DFT results

LaScNiS$_{3}$ (P2$_{1}$/m, no. 11), P replacing S (4-fold site), site fraction 1/12
functional: mBEEF
remark: doubtful: it includes the strain energy of another functional's geometry
energy of substitution: 0.8 eV

In$_{2}$Ga$_{2}$SeTe$_{3}$ (P3m1, no. 156), Pb replacing In (site 1 of 2), site fraction 1/8
functional: LDA
remark: doubtful: it includes the strain energy of another functional's geometry
energy of substitution: 1.0 eV